Simulation summary

We ran r²SCAN on BaCaAgAu intermetallic [Amm2] and found that its field gradient Vzz (Ba) is -1.43 ×10²¹ V/m², its field gradient's asymmetry (Ba) is 0.67, its quadrupole coupling size (Ba) is 8.17 MHz, its highest NQR line (Ba) is 4.38 MHz, its field gradient Vzz (Ca) is 1.39 ×10²¹ V/m² and its field gradient's asymmetry (Ca) is 0.01.

We ran r²SCAN on Al1 C2 S1 Sc4 [P-6m2] and found that its field gradient Vzz (S) is 2.67 ×10²¹ V/m², its field gradient's asymmetry (S) is 0.00, its quadrupole coupling size (S) is 4.48 MHz and its highest NQR line (S) is 2.24 MHz.

We ran r²SCAN+U on CsBa2Mn2F11 [I4/mmm] and found that its field gradient Vzz (Cs) is -8.06 ×10²¹ V/m², its field gradient's asymmetry (Cs) is 0.00, its quadrupole coupling size (Cs) is 0.669 MHz, its highest NQR line (Cs) is 0.143 MHz, its field gradient Vzz (Ba) is -1.90 ×10²¹ V/m² and its field gradient's asymmetry (Ba) is 0.00.

When strontium iridium germanide (Sr2Ir5Ge4) [Fmmm] is calculated with r²SCAN, the field gradient Vzz (Sr) is 3.98 ×10²¹ V/m², the field gradient's asymmetry (Sr) is 0.92, the quadrupole coupling size (Sr) is 29.3 MHz, the highest NQR line (Sr) is 4.54 MHz, the field gradient Vzz (Ge) is -9.49 ×10²¹ V/m² and the field gradient's asymmetry (Ge) is 0.90.

We ran r²SCAN+rVV10 on Ac1 Cl1 Te1 [Pnma] and found that its field gradient Vzz (Ac) is 4.97 ×10²¹ V/m², its field gradient's asymmetry (Ac) is 0.03, its field gradient Vzz (Te) is -7.92 ×10²¹ V/m², its field gradient's asymmetry (Te) is 0.04, its field gradient Vzz (Cl) is 2.79 ×10²¹ V/m² and its field gradient's asymmetry (Cl) is 0.21.

When discandium trisulfide [P-3m1] is calculated with r²SCAN+rVV10, the field gradient Vzz (Sc) is 1.57 ×10²¹ V/m², the field gradient's asymmetry (Sc) is 0.00, the quadrupole coupling size (Sc) is 8.38 MHz and the highest NQR line (Sc) is 1.80 MHz.

We ran r²SCAN+rVV10 on barium cerium scandium sulfide (Ba3CeScS6) [R-3c] and found that its field gradient Vzz (Ba) is 5.44 ×10²¹ V/m², its field gradient's asymmetry (Ba) is 0.30, its quadrupole coupling size (Ba) is 31.0 MHz, its highest NQR line (Ba) is 15.7 MHz, its field gradient Vzz (Sc) is -0.96 ×10²¹ V/m² and its field gradient's asymmetry (Sc) is 0.00.

When cesium thallium yttrium bromide (Cs2TlYBr6) [P2_1/c] is calculated with r²SCAN+rVV10, the field gradient Vzz (Cs) is -2.55 ×10²¹ V/m², the field gradient's asymmetry (Cs) is 0.77, the quadrupole coupling size (Cs) is 0.212 MHz, the highest NQR line (Cs) is 0.042 MHz, the field gradient Vzz (Tl) is 2.82 ×10²¹ V/m² and the field gradient's asymmetry (Tl) is 0.78.

We ran r²SCAN on Ca3RhCu intermetallic [Pmmn] and found that its field gradient Vzz (Rh) is 4.73 ×10²¹ V/m², its field gradient's asymmetry (Rh) is 0.07, its field gradient Vzz (Cu) is 3.81 ×10²¹ V/m², its field gradient's asymmetry (Cu) is 0.63, its quadrupole coupling size (Cu) is 20.3 MHz and its highest NQR line (Cu) is 10.8 MHz.

We ran r²SCAN on Ta4Mn2Si5 [Ibam] and found that its field gradient Vzz (Mn) is -5.22 ×10²¹ V/m², its field gradient's asymmetry (Mn) is 0.72, its quadrupole coupling size (Mn) is 41.7 MHz and its highest NQR line (Mn) is 11.6 MHz.

When simple hexagonal elemental tin is calculated with r²SCAN, the field gradient Vzz (Sn) is -8.27 ×10²¹ V/m² and the field gradient's asymmetry (Sn) is 0.00.

When lanthanum scandium palladium germanide (La2ScPd3Ge4) [P-4m2] is calculated with r²SCAN, the field gradient Vzz (La) is 6.43 ×10²¹ V/m², the field gradient's asymmetry (La) is 0.44, the quadrupole coupling size (La) is 32.0 MHz, the highest NQR line (La) is 6.73 MHz, the field gradient Vzz (Sc) is -0.35 ×10²¹ V/m² and the field gradient's asymmetry (Sc) is 0.00.

We ran r²SCAN on CaLa5Au6 intermetallic [Immm] and found that its field gradient Vzz (Ca) is -0.28 ×10²¹ V/m², its field gradient's asymmetry (Ca) is 0.65, its quadrupole coupling size (Ca) is 0.274 MHz and its highest NQR line (Ca) is 0.056 MHz.

When YScW4 [F-43m] is calculated with r²SCAN, the field gradient Vzz (Y) is 0.00 ×10²¹ V/m², the field gradient Vzz (Sc) is 0.00 ×10²¹ V/m², the field gradient Vzz (W) is -22.3 ×10²¹ V/m² and the field gradient's asymmetry (W) is 0.00.

When Cu2ZnSnTe2Se2 [C2] is calculated with r²SCAN+rVV10, the field gradient Vzz (Se) is 23.3 ×10²¹ V/m² and the field gradient's asymmetry (Se) is 0.48.

We ran r²SCAN on thulium iron germanide (Tm3Fe4Ge4) [Immm] and found that its field gradient Vzz (Fe) is -4.27 ×10²¹ V/m² and its field gradient's asymmetry (Fe) is 0.67.